| crystal | symmetry | case | theory | remark | work function [eV] |
|---|---|---|---|---|---|
| ordered Zr0.2Ti0.8N(001) slab | Immm | 22.7 Å film | r2SCAN | - | 2.9 |
| CoNiSi4 | C2/m | (100) surface, 12.3 Å film | PBE | - | 4.9 |
| VWC | Pmn21 | (100) surface, 7.4 Å film | PBE | - | 4.2 |
| ordered HfTe1.5S1.5 | - | substitutional I impurity at the S site (I_S) (next to 2 Hf and 1 Te) in a sheet, 1 in 12 | PBE | doubtful | 4.7 |
| Sn3STe2(10-10) slab | P-3m1 | 11.2 Å film | r2SCAN | - | 4.3 |
| fluorite-type Al2Cu(111) slab | - | 9.9 Å film | PBEsol | - | 4.2 |
| rock-salt InN | Fm-3m | (001) surface, 7.1 Å film | PBE | - | 4.3 |
| titanium disulphide (TiS2) | - | neutral Ti vacancy defect (Vac_Ti) in a sheet, 48-atom cell | r2SCAN | - | 6.4 |
| MoP | P-6m2 | (11-20) surface, 4.9 Å film | PBEsol | - | 4.8 |
| ZrOs | Pm-3m | (110) surface, 11.6 Å film | r2SCAN | - | 4.4 |
| Fe2CoNi2 | I4mm | (110) surface, 5.2 Å film | PBEsol | - | 4.8 |
| Ta2Si | I4/mcm | (101) surface, 3.9 Å film | PBEsol | - | 4.0 |
| AuCuSn2(010) slab | Imm2 | 5.3 Å film | r2SCAN | - | 4.5 |
| NbMoCN(11-20) slab | P3m1 | 5.9 Å film | r2SCAN | - | 3.7 |
| TaMoS4 | - | two-dimensional crystal | MS2 | - | 6.1 |
| CeNi2Ge2 | I4/mmm | (100) surface, 8.2 Å film | r2SCAN | - | 4.0 |